Computed values

crystal, system, method, remark, log₁₀ of the uptake-rate ratio of oxidized W to SiO2 at 250 °C
non-crystalline WO3 bearing 4.1 surface OH per nm² to mimic the native oxide of W metal in comparison with non-crystalline SiO2 bearing 4.1 surface OH per nm², "initial uptake of MoCl5 after the inhibitor bis(dimethylamino)dimethylsilane (100 Pa; a full layer wherever it stays), precursor partial pressure 10 Pa", transition-state theory on r²SCAN+rVV10 (no better than guessing on published processes), "this method missed its lab check on sticking probabilities; first steps on ideal surfaces, not a film's selectivity; one patch of a glass that a learned potential made; the slab has a lower form; this approach missed its lab check on selectivity; uptake on oxidised W may be too high", 6.3